Calculated properties

DFT (PBE) run on white tin (Sn), (1 0 1) face, film thickness 17.0 Å finished: mean distance to the closest neighbouring atom = 2.990 Å, slab thickness between the outermost nuclei = 14.06 Å, shortest interatomic contact = 2.970 Å